Computed values

At the r2SCAN with HSE06 band edges level, a V_As center in marrite (PbAgAsS₃) shows a ZPL energy for electron capture by the 0 charge state of 1.16 eV, a reorganization energy for electron capture by the q = 0 defect of 0.36 eV, an avg. phonon energy (e⁻ capture at q = 0) of 22 meV, a lower bound on the Huang–Rhys factor S for electron capture in charge state 0 of 16.3, a classical nonradiative multiphonon (NMP) barrier for electron capture in charge state 0 of 0.45 eV and a photoluminescence peak energy for radiative recombination of a conduction-band electron with the defect in charge state 0 of 0.80 eV.
According to r²SCAN, the (001) surface of La5Ir2 [C2/c] (ending in LaIr over La) has an E_surf of 0.94 J/m².
According to r2SCAN+rVV10, the (10-11) Ho₅Sb₃ surface [P6₃/mcm] (Sb-terminated, with Ho beneath) has a work function φ of 3.37 eV.
At the r²SCAN level, a neutral V_Nb center in Nb₂CAs MAX phase (niobium-rich environment) shows a ΔE_f of 3.15 eV.
According to r2SCAN with HSE06 band edges, N on O's site in MgCdO2 [Cm] (site 2a at 0.31 0 0.46) has a spectral width of the emission at T = 300 K (h⁺ capture, initial q = -1) of 0.44 eV.
According to HSE06, the (010) SnZrF₆ surface [P2/c] (Sn-terminated, with 2 F beneath, from the bulk band edges) has an ionization potential (IP) of 6.73 eV.
At the r2SCAN+U level, the (001) CaFe₃O₁₃P₃ surface [P2₁/m] (O-terminated, with O and P beneath, from the bulk band edges) shows an electron affinity χ of 6.03 eV.
At the r2SCAN with HSE06 band edges level, a Si_Ga center in Ga₂AuCuO₄ [P-6m2] (at the allowed chemical potentials that minimize its formation energy) (remark: further charges may be stable) shows a defect formation energy E^f for a mid-gap Fermi level of 1.86 eV.
At the DD-RSH-CAM level, a Hᵢ center in spinel In₂ZnO₄ shows a charge-state transition level (+1/0) referenced to the VBM of 4.15 eV and a charge-state transition level (+1/0) under the CBM of 0.03 eV.
According to r²SCAN, a random alloy of Cu2MgSiSe3S [Pmn21] has an enthalpy of mixing of 5.1 meV/atom, a mixing enthalpy interaction parameter of 0.055 eV per shared site, a D_calc of 4.42 g/cc and a unit-cell volume increase over the Vegard value of -0.1 %.
According to HSE06, F on O's site in Mg4Nb2O9 [P-3c1] (site 6f at 0.29 0 0.25) has a charge-state transition level (+1/0) referenced to the VBM of 4.56 eV, a charge-state transition level (+1/0) under the CBM of 0.71 eV, a charge-state transition level (0/−1) referenced to the VBM of 4.78 eV and a charge-state transition level (0/−1) under the CBM of 0.49 eV.
At the r²SCAN level, the (110) Al₂Gd surface [Fd-3m] (GdAl-terminated, with Al beneath) shows a work function φ of 3.54 eV.